DFT results

- KO₃Br(112̄0) surface (R3m, #160), film thickness 14.8 Å: DFT (r2SCAN) EA 2.25 eV
- Sn₂GeSeTe₂(112̄0) surface (P3m1, #156), film thickness 6.4 Å: HSE06@PBE EA 4.01 eV
- Sb₂Se₂Te (R3̄m, #166), nanosheet, 2-layer: PBE+D3 EA 4.67 eV
- GeSi₂C₂Sn(010) surface (Cm, #8), film thickness 6.9 Å: DFT (PBEsol) EA 4.58 eV
- LiOH, nanosheet: DFT (LDA) EA 1.36 eV
- Ge₂Si₃(001) surface (C2/m, #12), 5.3-Å-thick slab passivated with hydrogen: DFT (LDA) EA 3.08 eV
- Ga₂AlPAs₂(100) surface (I4̄m2, #119), film thickness 4.0 Å: DFT (PBE) EA 3.72 eV
- orthorhombic perovskite ScAlO₃(001) surface, film thickness 7.5 Å: DFT (r2SCAN) EA 2.61 eV
- InS (P6̄m2, #187), nanosheet, 3-layer: HSEsol EA 4.57 eV
- ScAlN₂(101̄0) surface (R3̄m, #166), film thickness 4.4 Å: hybrid DFT (HSE06) EA 2.86 eV
- In3GaSb4 (Cm), (010) surface, 11.6 Å film: DFT (r2SCAN) EA 4.02 eV
- zinc-blende CdO(110) surface, film thickness 14.6 Å: PBE+D3 EA 5.13 eV